Crystal & Space group & Case & Functional & Remark & Result \\
\hline
zirconium molybdenum nitride ZrMoN2 & P4/mmm & - & WC & - & DOS within ~0.2 eV of EF 0.623 states/eV per atom; average band velocity magnitude at EF 4.979 10⁵ m/s \\
CrNbO2S2 & Cmmm & - & LDA & - & DOS within ~0.2 eV of EF 0.424 states/eV per atom; DOS spin polarization near EF 44.32 %; maximum local spin moment 2.537 μ_B \\
iron nickel boride Fe3NiB4 & Cm & under uniaxial strain of -0.5% in the [100] direction & PBE & - & DOS within ~0.2 eV of EF 0.624 states/eV per atom; DOS spin polarization near EF -20.14 %; maximum local spin moment 1.068 μ_B; energy relative to the unstrained structure 0.152 meV atom⁻¹; uniaxial stress (+ tensile, − compressive) -1.286 GPa \\
TaSi4Ge5 & I-4m2 & - & r2SCAN+rVV10 & - & DOS within ~0.2 eV of EF 0.420 states/eV per atom \\
Na2AgSn & P63/mmc & - & PBEsol & - & DOS within ~0.2 eV of EF 0.559 states/eV per atom \\
SnReS4 & P-6m2 & - & rVV10 & - & DOS within ~0.2 eV of EF 0.387 states/eV per atom \\
iron zinc carbide Fe3ZnC & Pm-3m & biaxially strained by -0.8% in the (001) plane & r²SCAN & - & DOS within ~0.2 eV of EF 0.761 states/eV per atom; DOS spin polarization near EF -61.29 %; maximum local spin moment 2.430 μ_B \\
InB2PAs2 & P3m1 & - & WC & - & DOS within ~0.2 eV of EF 0.086 states/eV per atom \\
intermetallic Cu3Al & P4/mmm & under uniaxial strain of -3% in the [001] direction & PBE & - & DOS within ~0.2 eV of EF 0.302 states/eV per atom; average band velocity magnitude at EF 10.06 10⁵ m/s \\
TiHf3C3N & R3m & +1% biaxial strain in the (0001) plane & PBEsol & - & DOS within ~0.2 eV of EF 0.193 states/eV per atom; energy relative to the unstrained structure 3.963 meV atom⁻¹; avg. in-plane stress (+ = tension) 5.577 GPa \\
RbFePBr & Cc & +3% uniaxial strain along [001], other dimensions held & LDA & doubtful & DOS within ~0.2 eV of EF 0.663 states/eV per atom \\
hafnium tantalum zirconium silicide HfTa2ZrSi4 & Pmm2 & biaxially strained by +1% in the (001) plane & LDA & - & DOS within ~0.2 eV of EF 0.436 states/eV per atom; energy relative to the unstrained structure 2.229 meV atom⁻¹; avg. in-plane stress (+ = tension) 2.208 GPa \\